Computed values

beta-SiC, Au_{i} center, q = +1, n_def = 1 × 10²⁰ cm⁻³, no scattering by free carriers
functional: HSE06 (partly with r²SCAN force constants) + T-matrix and Boltzmann transport
remark: the same calculation in r2SCAN missed its lab check on dopants that give free carriers; the defect's scattering is probably a little low; from a small supercell, whose images affect the defect strongly
LTC at 300 K with a 20 nm boundary MFP: 26.6 W/m-K
LTC at 300 K with a 100 nm boundary MFP: 53.3 W/m-K
LTC at 300 K with a 1000 nm boundary MFP: 80.1 W/m-K